Computed values

TiRuAgAl (space group I-4m2, no. 119), (100) facet, slab thickness = 5.6 Å by AM05 -> work function φ 4.10 eV
Sr2PdGa10 (space group I4/mmm), (101) surface, 4.3 Å film by HSE06 -> work function φ 3.80 eV
CoNi2Ga6 (space group P-3m1, no. 164), (10-10) facet, slab thickness = 13.8 Å by HSE06 -> work function φ 4.31 eV
Nb5Fe (space group Cmmm, no. 65), (100) facet, slab thickness = 6.8 Å by r2SCAN (remark: doubtful) -> work function φ 4.58 eV
BaSrRhGe (space group R3m, no. 160), (11-20) facet, slab thickness = 8.6 Å by r2SCAN -> work function φ 2.66 eV
VMo2 (space group C2/m, no. 12), (001) facet, slab thickness = 4.4 Å by PBEsol -> work function φ 4.60 eV
HfMoAs (space group P-62m, no. 189), (10-10) facet, slab thickness = 12.2 Å by r2SCAN+SOC -> work function φ 3.99 eV
HfAg (space group P4/nmm, no. 129), (001) facet, slab thickness = 19.6 Å by r2SCAN+SOC -> work function φ 4.29 eV
La3Y2Au3, (001) film, about 11 Å thick (on the ordered crystal's own axes) by PBEsol -> work function φ 2.93 eV
Co6Cu (space group C2/m, no. 12), (001) facet, slab thickness = 22.0 Å by HSE06 -> work function φ 4.15 eV
Ti2Ru (space group Cmcm, no. 63), (010) facet, slab thickness = 6.6 Å by vdW-DF-cx -> work function φ 4.48 eV
Hf2IrCo2, thin film exposing the (100) face, approximately 10 Å thick, indexed in the ordered unit cell, with Ni on the outermost Co sites by r2SCAN -> work function φ 3.66 eV
MoPt4 (space group I4/m, no. 87), (100) facet, slab thickness = 6.2 Å by r2SCAN+SOC -> work function φ 5.27 eV
CaSb (space group P6_3/mmc, no. 194), (10-10) facet, slab thickness = 12.3 Å by MS-PBEl (remark: doubtful: the cells may differ in a second way, such as a distortion that only some of them made, so their differences needn't come from the stated change) -> work function φ 2.91 eV
YTi2Ir2, thin film exposing the (100) face, approximately 8 Å thick, indexed in the unit cell of the ordered structure by HSE06 -> work function φ 3.62 eV
Sc3IrGa2Al3 (space group P-62m, no. 189), (10-10) facet, slab thickness = 23.0 Å by MGGAC -> work function φ 3.76 eV